wurtzite MnO [P6₃mc]
functional: r²SCAN
shear modulus: 23 GPa
Young's modulus: 66 GPa
measured: MnO (Fm-3m): Young's modulus = 176 GPa (polycrystal, 298 K); MnO (manganosite, Fm-3m): shear modulus = 68.7 GPa (298 K)

Mn₃CoGe [P2₁3]
functional: r²SCAN
shear modulus: 69 GPa
Young's modulus: 174 GPa

Ta5Mo11 [Pm]
functional: r²SCAN
shear modulus: 109 GPa
Young's modulus: 285 GPa

MnFeSiO4 [Pnma]
functional: r2SCAN+U
shear modulus: 51 GPa
Young's modulus: 135 GPa

Mg₂Si₅N₈ [Cc]
functional: r²SCAN
shear modulus: 112 GPa
Young's modulus: 274 GPa

ThNi₅P₂ [Immm]
functional: r²SCAN
shear modulus: 69 GPa
Young's modulus: 183 GPa

ZrNbGa [I4/mmm]
functional: r²SCAN
shear modulus: 49 GPa
Young's modulus: 131 GPa

NiMn₂S₄ [Imma]
functional: r²SCAN
shear modulus: 31 GPa
Young's modulus: 83 GPa